Simulation summary

Formula & Space group & Method & Result \\
\hline
C14 Laves phase ScTc₂ & P6₃/mmc & r2SCAN & logarithmic mean energy of the phonons that couple in r2SCAN 12.1 meV; London penetration depth without defects in r2SCAN 73 nm; coherence length without defects 7 nm; spread of the superconducting gap over the Fermi surface in r2SCAN 48 %; product of λ and the phonons' mean square energy in r2SCAN 434 meV² \\
Sm-Os compound Sm₃Os & Pnma & r2SCAN & logarithmic mean energy of the phonons that couple in r2SCAN 7.8 meV; London penetration depth without defects in r2SCAN 118 nm; coherence length without defects in r2SCAN 681 nm; product of λ and the phonons' mean square energy 41 meV² \\
Ti4TaN5 & I4/m & r2SCAN & logarithmic mean energy of the phonons that couple in r2SCAN 27.2 meV; London penetration depth without defects in r2SCAN 38 nm; coherence length without defects in r2SCAN 30 nm; spread of the superconducting gap over the Fermi surface in r2SCAN 35 %; product of λ and the phonons' mean square energy in r2SCAN 1184 meV² \\